DFT results

Within DFT-PBEsol, akimotoite (MgSiO3) (R-3) (-3% biaxial strain in the (0001) plane) is found to have an energy difference ΔE with respect to the unstrained lattice of 28.33 meV per atom and a mean biaxial stress (tension positive) of -17.63 GPa.

orthorhombic Co5Cu3 (Fmm2, no. 42) (-1.5% biaxial strain in the (010) plane, other dimensions held) was studied in SevenNet-0 (machine-learned potential), where its energy difference ΔE with respect to the unstrained lattice equals 5.713 meV per atom and its mean biaxial stress (tension positive) equals -5.603 GPa.

Within MACE-MPA-0 (machine-learned potential), orthorhombic BaSrZr2O6 (Amm2, no. 38) (-1.5% biaxial strain in the (001) plane) is found to have an energy difference ΔE with respect to the unstrained lattice of 6.193 meV per atom and a mean biaxial stress (tension positive) of -4.465 GPa.

Within DFT-PBE, Fe2Ga3Al3 (P2/m) (+1.5% biaxial strain in the (001) plane) is found to have an energy difference ΔE with respect to the unstrained lattice of 4.242 meV per atom and a mean biaxial stress (tension positive) of 2.811 GPa.

Within DFT-PBEsol, monoclinic CuIn2Sn2 (C2/c, no. 15) (-0.5% biaxial strain in the (100) plane) (remark: doubtful) is found to have an energy difference ΔE with respect to the unstrained lattice of 0.444 meV per atom.

Within DFT-PBE, Cu2InScO4 (P-3m1) (+1.5% biaxial strain in the (11-20) plane) is found to have an energy difference ΔE with respect to the unstrained lattice of 5.073 meV per atom and a mean biaxial stress (tension positive) of 4.040 GPa.

Within PET-OMat-S (machine-learned potential), monoclinic Sr2InSbN4 (C2/m, no. 12) (+1.5% biaxial strain in the (001) plane, other dimensions held) is found to have an energy difference ΔE with respect to the unstrained lattice of 5.540 meV per atom and a mean biaxial stress (tension positive) of 3.799 GPa.

monoclinic ordered NiGe0.375Si0.625 (Pm, no. 6) (-2.25% biaxial strain in the (001) plane) was studied in PET-OMat-S (machine-learned potential), where its energy difference ΔE with respect to the unstrained lattice equals 9.267 meV per atom and its mean biaxial stress (tension positive) equals -5.318 GPa.

Within MACE-MPA-0 (machine-learned potential), orthorhombic Cu2NiO4 (Imma, no. 74) (-0.5% biaxial strain in the (001) plane) (remark: doubtful: it relaxed to a cell whose proportions differ from the given one's by over 8%) is found to have an energy difference ΔE with respect to the unstrained lattice of 0.207 meV per atom and a mean biaxial stress (tension positive) of -0.618 GPa.

Within DFT-PBEsol, tetragonal PbCdGeS4 (I-4, no. 82) (+2.4% biaxial strain in the (001) plane) is found to have an energy difference ΔE with respect to the unstrained lattice of 2.977 meV per atom and a mean biaxial stress (tension positive) of 0.785 GPa.

orthorhombic CoNiGeSi (Pmm2, no. 25) (-2.25% uniaxial strain along [100], other dimensions held) was studied in SevenNet-l3i5 (machine-learned potential), where its energy difference ΔE with respect to the unstrained lattice equals 3.446 meV per atom and its axial stress under uniaxial loading (tensile positive) equals -4.113 GPa.

rhombohedral Hf2Ti2CN3 (R-3m, no. 166) (+3% uniaxial strain along [0001]) was studied in SevenNet-l3i5 (machine-learned potential), where its energy difference ΔE with respect to the unstrained lattice equals 9.957 meV per atom and its axial stress under uniaxial loading (tensile positive) equals 9.769 GPa.

Zn2SSe (Pmn21) (+0.8% biaxial strain in the (010) plane) was studied in PBE+D3(BJ), where its energy difference ΔE with respect to the unstrained lattice equals 0.976 meV per atom and its mean biaxial stress (tension positive) equals 0.956 GPa.

orthorhombic Tl2Cu2SnS4 (Ibam, no. 72) (-1.2% biaxial strain in the (100) plane) was studied in PET-OMat-S (machine-learned potential), where its energy difference ΔE with respect to the unstrained lattice equals 0.647 meV per atom and its mean biaxial stress (tension positive) equals -0.379 GPa.

PdSn (Pnma) (+2% biaxial strain in the (100) plane, other dimensions held) was studied in PET-OMat-S (machine-learned potential), where its energy difference ΔE with respect to the unstrained lattice equals 8.260 meV per atom and its mean biaxial stress (tension positive) equals 3.153 GPa.

tetragonal SnSi2Ge3 (I-4m2, no. 119) (+3.6% shear strain between [100] and [001]) was studied in DFT (r2SCAN) (remark: doubtful: it includes the strain energy of another functional's geometry), where its energy difference ΔE with respect to the unstrained lattice equals 5.847 meV per atom.

Within PET-OMat-S (machine-learned potential), trigonal ordered Si0.5Ge0.5 (P3m1, no. 156) (+2.4% uniaxial strain along [11-20]) is found to have an energy difference ΔE with respect to the unstrained lattice of 4.821 meV per atom and an axial stress under uniaxial loading (tensile positive) of 2.928 GPa.

cubic ZnRh2O4 (Fd-3m, no. 227) (-2% biaxial strain in the (001) plane) was studied in DFT-PBE, where its energy difference ΔE with respect to the unstrained lattice equals 6.956 meV per atom and its mean biaxial stress (tension positive) equals -4.730 GPa.

orthorhombic CoB (Pnma, no. 62) (+1.6% biaxial strain in the (001) plane, other dimensions held) was studied in PET-MAD-S 1.6 (machine-learned potential), where its energy difference ΔE with respect to the unstrained lattice equals 7.372 meV per atom and its mean biaxial stress (tension positive) equals 9.461 GPa.

rhombohedral YAlO3 (R32, no. 155) (-1% biaxial strain in the (0001) plane) was studied in DFT-PBEsol, where its energy difference ΔE with respect to the unstrained lattice equals 2.601 meV per atom and its mean biaxial stress (tension positive) equals -3.567 GPa.

Within r2SCAN+D3(BJ)-ATM, trigonal Al5GaP6 (P31m, no. 157) (+1.6% biaxial strain in the (0001) plane, other dimensions held) is found to have an energy difference ΔE with respect to the unstrained lattice of 7.241 meV per atom and a mean biaxial stress (tension positive) of 3.446 GPa.

Within DFT-PBEsol, monoclinic In6Se7 (P2_1/m, no. 11) (-1.5% biaxial strain in the (100) plane) is found to have an energy difference ΔE with respect to the unstrained lattice of 2.591 meV per atom and a mean biaxial stress (tension positive) of -1.083 GPa.

LiLaBi2O7 (I-4m2) (+5.4% shear strain between [100] and [001]) was studied in PET-MAD-S 1.6 (machine-learned potential), where its energy difference ΔE with respect to the unstrained lattice equals 3.595 meV per atom and its τ_shear equals 1.401 GPa.

Within SevenNet-0 (machine-learned potential), tetragonal BaHfFe2Si2 (P4mm, no. 99) (-0.8% biaxial strain in the (100) plane) is found to have an energy difference ΔE with respect to the unstrained lattice of 0.882 meV per atom and a mean biaxial stress (tension positive) of -0.893 GPa.

monoclinic CdHgZn2S4 (Cm, no. 8) (-1.2% biaxial strain in the (010) plane) was studied in PET-OMat-S+D3(BJ) (machine-learned potential), where its energy difference ΔE with respect to the unstrained lattice equals 2.090 meV per atom and its mean biaxial stress (tension positive) equals -1.205 GPa.

Within MACE-MPA-0 (machine-learned potential), orthorhombic SrPbTi2O6 (Pmm2, no. 25) (+3% shear strain between [001] and [100]) is found to have an energy difference ΔE with respect to the unstrained lattice of 2.200 meV per atom and a τ_shear of 1.881 GPa.

Within DFT (LDA), monoclinic ordered Sb2S1.5Te1.5 (C2/m, no. 12) (-2.4% uniaxial strain along [001]) is found to have an energy difference ΔE with respect to the unstrained lattice of 2.888 meV per atom and an axial stress under uniaxial loading (tensile positive) of -1.358 GPa.

Within MACE-MPA-0 (machine-learned potential), alpha-LiBi (+2.4% uniaxial strain along [100]) is found to have an energy difference ΔE with respect to the unstrained lattice of 2.798 meV per atom and an axial stress under uniaxial loading (tensile positive) of 1.491 GPa.

trigonal InGa2Bi3 (P3m1, no. 156) (+0.75% biaxial strain in the (10-10) plane) was studied in PET-OMAD-S (machine-learned potential), where its energy difference ΔE with respect to the unstrained lattice equals 0.649 meV per atom and its mean biaxial stress (tension positive) equals 0.438 GPa.

tetragonal HfNbO4 (P-4m2, no. 115) (+1.2% uniaxial strain along [001]) was studied in PET-OMAD-S (machine-learned potential), where its energy difference ΔE with respect to the unstrained lattice equals 1.289 meV per atom and its axial stress under uniaxial loading (tensile positive) equals 3.212 GPa.

Sn3Si2 (Cm) (-3% biaxial strain in the (001) plane) was studied in DFT-PBEsol, where its energy difference ΔE with respect to the unstrained lattice equals 17.89 meV per atom and its mean biaxial stress (tension positive) equals -3.392 GPa.

rhombohedral ordered Ga1.5Al0.5O3 (R3, no. 146) (+1.5% biaxial strain in the (0001) plane) was studied in GFN1-xTB (tight binding), where its energy difference ΔE with respect to the unstrained lattice equals 4.253 meV per atom and its mean biaxial stress (tension positive) equals 4.320 GPa.